{"compound": "HPb2PF10", "space_group": "P-1", "method": "r2SCAN+rVV10", "theoretical largest spacing between adjacent energy levels near the Fermi level [eV]": 6.052, "theoretical highest occupied to lowest unoccupied eigenvalue gap [eV]": 6.052}
{"compound": "Rb2WClI2Br3", "space_group": "Fmm2", "method": "r²SCAN", "DOS within ~0.4 eV of EF [states/eV per atom]": 0.804}
{"compound": "Sc2Bi3SbTe9", "space_group": "P1", "system": "neutral Te vacancy (V_Te) (site 4 of 9), supercell size: 30 atoms, reference: pure elements", "method": "SCAN+rVV10", "remark": "doubtful: it includes the strain energy of another functional's geometry", "formation enthalpy [eV]": 1.5}
{"compound": "MnRu2As", "space_group": "Fm-3m", "system": "neutral interstitial H atom (H_i), 32-atom supercell", "method": "PBEsol+DMFT", "maximum long-time d-shell magnetic moment in the paramagnetic phase [μ_B]": 3.636, "instantaneous d-shell moment (maximum over sites) [μ_B]": 3.781}